The step edge parallel to [1-12] between (110) terraces of Rh [Fm-3m, no. 225] (vicinal model: unreconstructed (7 5 -1), single-height steps, terrace width = 6.5 Å) was studied in RPBE on rescaled PBEsol geometries (remark: the same calculation in r2SCAN+rVV10 missed its lab check), where its step formation energy per period equals 235 meV and its step formation energy per length equals 49.8 meV/Å.
One H2 molecule in silicon-rich hydrogenated amorphous silicon nitride (SiN:H) with 13% H (modelled as Si52N56H16) (at one cell's bottleneck, in a ring of 7 Si and 5 N atoms, centred 1.3 Å from the nearest atom of the undisturbed glass, closest contact H to H 1.54 Å) was studied in r2SCAN+rVV10 (remark: not checked against measurements; the glass is a bond-switching model), where its barrier to permeation (highest point of the easiest path through the glass, relative to the free gas) equals 2.58 eV, its barrier to diffusion (highest point of the easiest path through the glass, relative to the lowest site) equals 2.73 eV and its zero-point correction to the barrier to permeation equals 0.19 eV.
The etch step *OH + *OH → *O + H2O(g) (H2O forming from OH and a neighbouring OH; once the site has reacted with 2 HF) on bare IrO2(110) (1.20 nm² cell) was studied in rev-vdW-DF2//r2SCAN+rVV10 (remark: not checked against measurements; its electronic state is in doubt; the initial surface may have a lower form), where its activation barrier equals 2.44 eV.
Within PBEsol ΔSCF on r2SCAN+rVV10 geometries, an O atom (bonded to C and Si, and to Al of the surface) of intact adsorbed Si(OEt)4 on uncovered (111) face of aluminum (adsorbate coverage of 0.91 per nm²) (remark: not checked against measurements) is found to have a core-level O 1s binding-energy shift (relative to O bonded to C and Si in gaseous Si(OEt)4, after adding the adsorbate-free surface's work function) of 0.02 eV.
The etch step *InCl + HCl(g) → *InCl-Cl + H (on 1 As), where Cl is shared with In (HCl splitting its H-Cl bond; once the site has reacted with 1 HCl) on bare InAs(110) (1.57 nm² cell) was studied in r2SCAN+rVV10, where its change in the cell's outward dipole (with the products adsorbed, from the surface before the step) equals -0.12 e Å.
The Ptᵢ defect in cubic O₃SrTi was studied in HSE06 (remark: a lower state may be missing; spin-orbit coupling matters here, and is left out; less sure for a partly filled d or f shell; the host's gap is unsure; this method missed its lab check), where its transition level above valence band (+3/+2) equals 0.50 eV and its transition level below conduction band (+3/+2) equals 2.84 eV.
the gas-phase dissociative ionization e⁻ + AsH(OiPr)2 → As(OiPr)2 + H⁺ + 2 e⁻ was studied in PBE0-D3(BJ)//ωB97X-D3(BJ) (remark: not checked against measurements), where its thermochemical threshold energy at 0 K equals 16.43 eV.
Within HSE06, Ga on Zr's site next to N on O's site in monoclinic ZrO2 [P21/c] (charge +3, spin 1/2, on the O site with 3 Zr at a mean 2.09 Å, about C1 symmetry, nucleus: Zr with 7 O at 2.07 to 2.31 Å, 3.26 Å from the atom with the most spin) (remark: the isotropic part is numerically unsure by about 3 MHz; the isotropic part lacks core polarization) is found to have a principal ⁹¹Zr hyperfine value (smallest in size) of -14.0 MHz, a principal ⁹¹Zr hyperfine value (middle in size) of -14.4 MHz and a principal ⁹¹Zr hyperfine value (largest in size) of -23.9 MHz.
the •Ge≡Ge3 defect near the SiO₂/Ge(001) interface (0.7 Å from interface 1 on the Ge side) was studied in HSE06 (remark: one site in one model; one charge is only metastable; this method failed its lab check on Si and SiC), where its transition level above valence band of amorphous SiO2 (0/-1) equals 3.34 eV and its transition level below conduction band of amorphous SiO2 (0/-1) equals 4.13 eV.
Within HSE06, Sn(Hf)-Si(Hf) in baddeleyite-type HfO₂ (charge -1, spin 1/2, about C1 symmetry, nucleus: O with 1 Si at 1.67 Å and 2 Hf at 2.35 to 2.45 Å, 2.86 Å from the atom with the most spin) (remark: this charge is never the stable one) is found to have a principal ¹⁷O hyperfine value (smallest in size) of -48.3 MHz, a principal ¹⁷O hyperfine value (middle in size) of -48.4 MHz, a principal ¹⁷O hyperfine value (largest in size) of -61.9 MHz and a core-polarization part of the isotropic ¹⁷O hyperfine coupling of 2.72 MHz.
Within harmonic transition-state theory on RPBE//rev-vdW-DF2, chlorine loss from adsorbed SiHCl (SiHCl* → SiH* + Cl*) on the Ni/Si-terminated NiSi(010) slab with bulk axes b < a < c (remark: the saddle is mainly another motion than the bond's breaking) is found to have a log10 of the forward rate constant in s⁻¹ (200 °C) of 7.8, a log10 of the forward rate constant in s⁻¹ (300 °C) of 8.7, a log10 of the forward rate constant in s⁻¹ (400 °C) of 9.3 and a log10 of the backward rate constant in s⁻¹ (300 °C, per site at unit coverages) of 7.8.
ReCl₅ + HCOOH → Re(HCOO)Cl₄ + HCl (gas-phase protonolysis) was studied in r2SCAN-D4//ωB97X-D3(BJ) (remark: the same calculation in ωB97M-V missed its lab check on transition metals' reaction enthalpies; strong spin-orbit coupling is left out), where its reaction enthalpy at 298 K equals -6.3 kJ/mol.
The reaction O-H* + Si2Cl6 → O-Si(SiCl3)Cl2* + HCl (first ligand exchange; SiCl3 = trichlorosilyl) on OH- and H-passivated Si(100)-2×1 with one of each per dimer, lined up on opposite sides of the dimer row (A_cell = 1.18 nm²) was studied in rev-vdW-DF2//r2SCAN+rVV10 (remark: r2SCAN+rVV10 missed its lab check on barriers; a higher saddle may lie on the way; a lower path may exist), where its activation barrier (from the adsorbed state) equals 0.46 eV, its transition-state energy (relative to the separated reactants) equals -0.17 eV, its reverse barrier (from the adsorbed products) equals 0.60 eV and its overall barrier (largest rise from any state to a later one, desorption included) equals 0.46 eV.
Within harmonic transition-state theory on RPBE//rev-vdW-DF2, the reaction Si3H8* → SiH3SiHSiH3* + H* on Si-terminated tetragonal MoSi2(112) precovered with 3.6 (Cp) per nm² (1.65 nm² cell) (remark: the barrier may be too high, as the path starts above the reactants' lowest state; the layer rearranges into a higher form than its reference, and a lower one may exist; the search may have missed a lower arrangement of the layer; the reactant is unbound in this method, so this means little) is found to have a log10 of the forward rate constant in s⁻¹ (200 °C) of -12.0, a log10 of the forward rate constant in s⁻¹ (300 °C) of -7.9 and a log10 of the forward rate constant in s⁻¹ (400 °C) of -5.0.
An O atom (bonded to 4 Ga; to 3 Ga without the defect; 3.85 Å from the defect) at an O vacancy (charge +2; the missing O was bonded to 2 Ga and 1 Zn; nearest metals Ga at 1.6 Å, Ga at 2.4 Å, Zn at 2.8 Å, Ga at 3.4 Å and Ga at 3.6 Å) in a-GaZnO (Ga:Zn = 5:1) was studied in r2SCAN (remark: such values missed their lab check; a learned potential made the glass), where its quadrupole coupling C_Q of ¹⁷O equals 2.18 MHz and its field-gradient asymmetry η equals 0.77.
The reaction Al-N-H* + Ti(NMe2)4 → Al-N-Ti(NMe2)3* + HNMe2 (next cycle's ligand exchange; following N-H* + AlMe3 → N-AlMe2* + CH4 and then N-AlMe2* + NH3 → N-AlMe(NH2)* + CH4 and then N-AlMe(NH2)* + NH3 → N-Al(NH2)2* + CH4; the grafted Al is bonded to one N and two NH2 of the surface) on β-Si₃N₄(0001) surface with 6.0 NH₂/nm² and 6.0 NH/nm² (A_cell = 1.50 nm²) was studied in r2SCAN+rVV10, where its H-N distance at the transition state (a bond that the reaction forms) equals 1.33 Å, its Ti-N distance at the transition state (a bond that the reaction forms) equals 2.17 Å, its N-H distance at the transition state (a bond that the reaction breaks) equals 1.27 Å, its Ti-N distance at the transition state (a bond that the reaction breaks) equals 2.42 Å and its lower bound on the transition state's imaginary frequency equals 1084 cm-1.
the step AlCl₃* → AlCl₂* + Cl* on Cl-precovered RhAl(110) (Al/Rh termination, 5.9 Cl nm⁻²) (slab cell with a surface area of 1.01 nm²) was studied in harmonic transition-state theory on optB88-vdW//rev-vdW-DF2 (remark: the same calculation in rev-vdW-DF2 missed its lab check on clean surfaces' barriers; the saddle has no imaginary mode on a rigid slab; the layer rearranges into a higher form than its reference, and a lower one may exist; any barrier to entering the layer is left out; may be too fast, as any rise to the separated fragments isn't counted), where its log10 of the reaction probability per collision from the gas (300 °C, if the layer doesn't block it) equals -0.1.
A Fe atom (in C4FeO4; bonded to 4 C, and to O of the surface) of the adsorbed product of the step Fe(CO)5 → Fe(CO)4* + CO on (101)-oriented α-cristobalite SiO₂ with a single-silanol surface concentration of 4.9 × 10¹⁴ cm⁻² (adsorbate coverage of 0.61 per nm²) was studied in r2SCAN ΔSCF on r2SCAN+rVV10 geometries (remark: not checked against measurements; the product may have lower forms; less sure, as electrons probably drifted into a level that the hole pulls down; less sure for a transition metal in a compound), where its core-level Fe 2p3/2 binding-energy shift (relative to Fe bonded to 5 C in gaseous Fe(CO)5) equals -1.52 eV and its final-state (screening) part of the Fe 2p3/2 shift (relative to Fe bonded to 5 C in gaseous Fe(CO)5) equals -0.60 eV.
HfO₂:(Y,Ta) in the polar Pca2₁ phase, on 6.25% and 6.25% of cation sites respectively ((001) thin film, in-plane biaxial strain 0%, one Hf₂₈Y₂Ta₂O₆₄ quasirandom supercell, homogeneous ferroelectric switching along the polar/spacer layer-exchange path) was studied in r2SCAN (remark: not checked against measurements), where its switching barrier equals 70.6 meV per formula unit, its energy of the reversed state relative to the start, with the dopants left in place equals -2.0 meV per formula unit and its spontaneous polarization (half the charge switched along c) equals 51.4 μC/cm².
Within HSE06, the Se(P) defect in ordered In₀.₅Al₀.₅P [P-4m2, no. 115] is found to have a distance from the Se atom to its nearest neighbour, Al (charge +1) of 2.53 Å and a displacement of the Se atom from the lattice site (charge +1) of 0.01 Å.
Within LAK with a full core hole on r2SCAN geometries, the O atom (of those within 4 Å) whose 1s level changes most at an O vacancy (charge +2) in amorphous In-Ga-Zn oxide (In:Ga:Zn = 3:2:1) (remark: such values missed their lab check; a learned potential made the glass; some sites aren't minima in HSE06; some sites include a lasting rearrangement of the glass) is found to have a centroid of the O K-edge absorption (over 528 to 548 eV, with 1 eV broadening, calibrated to ZnO's measured peak, mean over 36 sites) of 538.38 eV, a centroid of the O K-edge absorption (over 528 to 548 eV, with 1 eV broadening, calibrated to ZnO's measured peak, lowest of 36 sites) of 538.05 eV, a centroid of the O K-edge absorption (over 528 to 548 eV, with 1 eV broadening, calibrated to ZnO's measured peak, highest of 36 sites) of 538.84 eV, a scatter (1σ) of the centroid of the O K-edge absorption (over 36 sites) of 0.23 eV, a centroid of the O K-edge absorption (over 528 to 548 eV, with 1 eV broadening, calibrated to ZnO's measured peak, mean over the 4 sites where it's bonded to 2 In and 1 Ga) of 538.29 eV and a centroid of the O K-edge absorption (over 528 to 548 eV, with 1 eV broadening, calibrated to ZnO's measured peak, mean over the 5 sites where it's bonded to 2 In, 1 Ga and 1 Zn) of 538.35 eV.
Within RPBE//r2SCAN+rVV10, the etch step (*Ge)(*Si)(*SiH)GeF + HF(g) + H2O(g) → (*Ge)(*Si)GeF2 + *SiH2 + H2O(g) (HF breaking the Ge-Si dimer bond, with H2O as the proton's relay) on Si0.5Ge0.5(100)-(2×1), with one H on each dimer atom (at the Ge that starts bonded to F at 1.77, Si at 2.40, Si at 2.46 and Ge at 2.44 Å, whose 2.46 Å bond breaks, 1.22 nm² cell) (remark: r2SCAN+rVV10 missed its lab check on barriers; one random arrangement of the alloy) is found to have an activation barrier (from the adsorbed state) of 1.76 eV, a transition-state energy (relative to the separated reactants) of 1.33 eV and a reverse barrier (from the adsorbed products) of 1.55 eV.
Within r2SCAN molecular dynamics, one impact of a neutral 50 eV Ar atom on clean Ge(100)-p(2×2) with buckled dimers (normal incidence, b = 0.78 Å and 1.28 Å to Ge atoms at 3.0 Å and 4.4 Å below the top respectively, Ts = 0 K, depth counted from the highest atom of the host, positive below) (remark: one trajectory, not a mean) is found to have a kinetic energy of the slab (at 26.7 fs) of 0.96 eV, a kinetic energy of the slab (at 30 fs) of 5.74 eV, a kinetic energy of the slab (at 89.8 fs) of 28.30 eV, a kinetic energy of the slab (at 218.1 fs) of 9.57 eV, a kinetic energy of the slab (at 419.1 fs) of 8.58 eV and a kinetic energy of the slab (at 608.1 fs) of 8.98 eV.
The band of the symmetric Mo-F stretch of F bonded to Mo (one mode per cell) at the reacting site after the step MoF6 → MoF5* + F* on uncovered (111) face of iridium (1.0 nm² per periodic cell) was studied in PBEsol (remark: not checked against measurements; the product may have lower forms), where its infrared intensity (per cell, field normal to the surface) equals 81 km/mol.